DFT results

reaction Ta((CH3)3CN)(N(CH3)2)2* → Ta(N(CH3)2)2* + (CH3)3CN* on Al-terminated Al3Ta(110)
functional: optB88-vdW//rev-vdW-DF2
remark: the same calculation in rev-vdW-DF2 missed its lab check; the saddle has no imaginary mode on a rigid slab
forward activation barrier from the adsorbed reactant: 1.22 eV